First-principles data

r2SCAN shifted to the HSE06 gap run on Cs3CuHg2F9 in C2/m finished: direct absorption onset at α = 1 μm⁻¹ = 3.66 eV, computed absorption threshold measured from the band-gap energy = 1.00 eV, direct absorption onset at α = 10 μm⁻¹ = 4.60 eV, α_dir(589 nm) = 0.00 per μm, maximum theoretical PV efficiency for a 0.5-micrometer-thick absorber (direct absorption only) = 1.2 %
r2SCAN shifted to the HSE06 gap run on BaIn(BO3)F2 in P6_3/m finished: direct absorption onset at α = 1 μm⁻¹ = 6.12 eV, computed absorption threshold measured from the band-gap energy = 0.58 eV, direct absorption onset at α = 10 μm⁻¹ = 6.71 eV, α_dir(589 nm) = 0.00 per μm, maximum theoretical PV efficiency for a 0.5-micrometer-thick absorber (direct absorption only) = 0.0 %
r2SCAN+rVV10 shifted to the HSE06 gap run on CsNaTlBr3 in P2_1/m finished: direct absorption onset at α = 1 μm⁻¹ = 4.38 eV, computed absorption threshold measured from the band-gap energy = 0.03 eV, direct absorption onset at α = 10 μm⁻¹ = 4.58 eV, α_dir(589 nm) = 0.00 per μm, maximum theoretical PV efficiency for a 0.5-micrometer-thick absorber (direct absorption only) = 0.0 %
r2SCAN+U shifted to the HSE06 gap run on CsFe(CO3)2 in R-3 finished: direct absorption onset at α = 1 μm⁻¹ = 3.61 eV, computed absorption threshold measured from the band-gap energy = 0.09 eV, direct absorption onset at α = 10 μm⁻¹ = 3.73 eV, α_dir(589 nm) = 0.00 per μm, maximum theoretical PV efficiency for a 0.5-micrometer-thick absorber (direct absorption only) = 0.8 %
r2SCAN shifted to the HSE06 gap run on YTiF7 in P2_1/c finished: direct absorption onset at α = 1 μm⁻¹ = 6.64 eV, computed absorption threshold measured from the band-gap energy = 0.05 eV, direct absorption onset at α = 10 μm⁻¹ = 6.74 eV, α_dir(589 nm) = 0.00 per μm, maximum theoretical PV efficiency for a 0.5-micrometer-thick absorber (direct absorption only) = 0.0 %
r2SCAN+U shifted to the HSE06 gap run on MgNiGa4O8 in R3m finished: direct absorption onset at α = 1 μm⁻¹ = 4.56 eV, computed absorption threshold measured from the band-gap energy = 1.28 eV, direct absorption onset at α = 10 μm⁻¹ = 5.29 eV, α_dir(589 nm) = 0.00 per μm, maximum theoretical PV efficiency for a 0.5-micrometer-thick absorber (direct absorption only) = 0.1 %
r2SCAN shifted to the HSE06 gap run on La5Y3O12 in I2_12_12_1 finished: direct absorption onset at α = 1 μm⁻¹ = 5.03 eV, computed absorption threshold measured from the band-gap energy = 0.36 eV, direct absorption onset at α = 10 μm⁻¹ = 5.84 eV, α_dir(589 nm) = 0.00 per μm, maximum theoretical PV efficiency for a 0.5-micrometer-thick absorber (direct absorption only) = 0.0 %
r2SCAN+rVV10 shifted to the HSE06 gap run on Tl2AgAlCl6 in P-3m1 finished: direct absorption onset at α = 1 μm⁻¹ = 4.86 eV, computed absorption threshold measured from the band-gap energy = 0.23 eV, direct absorption onset at α = 10 μm⁻¹ = 5.11 eV, α_dir(589 nm) = 0.00 per μm, maximum theoretical PV efficiency for a 0.5-micrometer-thick absorber (direct absorption only) = 0.0 %